r2SCAN+rVV10 run on Sb₂Se₃(101) [Pnma] covered by CuTe(001) [Pmmn] (remark: this method failed a lab check: work of separation) finished: work of separation per unit area = 0.22 J/m²
r2SCAN+rVV10 with HSE06 band edges run on Ta₂O₅(100) [C2/c] covered by InGaO₃(0001) [P6₃/mmc] finished: valence band discontinuity ΔE_v (positive if higher in the film) = -0.49 eV, conduction band discontinuity ΔE_c (positive if higher in the film) = -1.88 eV
r2SCAN+rVV10 run on NdSb(100) [Fm-3m] covered by IrO₂(110) [P4₂/mnm] finished: work of separation per unit area = 2.40 J/m², minimum interfacial distance = 2.27 Å, ΔΦ (film relative to the substrate) = 2.09 eV
DFT (r2SCAN) run on ZrO₂ with a Nb₃Ba overlayer (remark: a learned potential made the glass) finished: vacuum work function of the separated metal slab = 2.493 eV, work of separation with slabs frozen at the interface geometry = 2.564 J/m²
r2SCAN+rVV10 run on I4/mcm CuAl2(101) on R-3m NiCl2(0001) finished: minimum interfacial distance = 3.25 Å, interface dipole potential = -0.49 eV
r2SCAN+rVV10 with HSE06 band edges run on YPt₃(110) [Pm-3m]/AlInN₂(100) [Pmc2₁] [wurtzite (11-20)] (remark: this method failed a lab check: a barrier's change between two metals on one substrate) finished: n-type SBH = 0.96 eV, p-type SBH = 1.55 eV
r2SCAN+rVV10 run on CdS(11-20) [P6₃mc] covered by Zr₉S₂(001) [I4₁/amd] finished: minimum interfacial distance = 2.52 Å, interface dipole potential = -0.79 eV
r2SCAN+rVV10 run on I4/mcm Pt3Ge(101) on P63/mmc GaS(0001) finished: minimum interfacial distance = 2.44 Å, interface dipole potential = 0.98 eV
r2SCAN+rVV10 with HSE06 band edges run on Sb(0001)/SiC(110) (zinc blende structure) stack finished: n-type SBH = 0.51 eV
r2SCAN with HSE06 band edges run on Si(001)–V₃Si interface, with Ca segregated at the interface (remark: this method failed its lab check) finished: n-type SBH = 0.41 eV, p-type SBH = 0.71 eV
r2SCAN+rVV10 run on Ag(001)/B-terminated AlB₂(0001) (aluminium diboride structure) stack finished: interface separation energy = 2.17 J/m², interfacial work of adhesion (bounded above by 2γ of the metal) = 2.17 J/m², contact angle θ = 47 °, film–substrate separation = 2.13 Å
r2SCAN with HSE06 band edges run on 4H-SiC(0001)–Sc₃CoC₄ interface (remark: this method failed its lab check) finished: n-type SBH = 1.28 eV, p-type SBH = 1.86 eV